Compound & Space group & Case & Method & Remark & Surface energy [J/m²] \\
\hline
In$_{2}$GaAl$_{3}$P$_{3}$As$_{3}$ & Cm & (010) surface plane, film thickness 6.1 Å & DFT-PBEsol & - & 0.8 \\
GeSb$_{2}$Se$_{4}$ & R$\bar{3}$m & (11$\bar{2}$0) surface plane, film thickness 5.8 Å & DFT-PBEsol & - & 0.3 \\
CoAuSb$_{4}$ & P2/m & (110) surface plane, film thickness 12.7 Å & DFT-PBE & doubtful: it includes the strain energy of another functional's geometry & 0.6 \\
Ti$_{3}$CN$_{2}$ & P$\bar{3}$m1 & (10$\bar{1}$0) surface plane, film thickness 7.8 Å & DFT-PBEsol & - & 3.4 \\
SnSiO$_{4}$ & Cmmm & (010) surface plane, film thickness 6.4 Å & PET-OMAD-S (machine-learned potential) & - & 1.1 \\
GeSb$_{2}$Se$_{2}$Te$_{2}$ & R$\bar{3}$m & (10$\bar{1}$1) surface plane, film thickness 7.1 Å & DFT-r2SCAN & - & 0.1 \\
Ni$_{2}$Ag$_{3}$ & C2/m & (100) surface plane, film thickness 3.8 Å & EAM (force field) & - & 1.3 \\
GaAl$_{2}$Sb$_{3}$ & P3m1 & (11$\bar{2}$0) surface plane, film thickness 4.4 Å & PET-OMAD-S (machine-learned potential) & - & 0.5 \\